Simulation summary

According to rev-vdW-DF2, an isolated sheet of YTe3 (yttrium tritelluride) (Cmcm, orthorhombic) (layer count 1) (remark: doubtful: it includes the strain energy of another functional's geometry) has a formation enthalpy of -0.90 eV per atom.

At the r²SCAN level, Ge2Se2SnTe (P3m1, trigonal) (remark: doubtful: it includes the strain energy of another functional's geometry) shows a formation enthalpy of -0.19 eV per atom.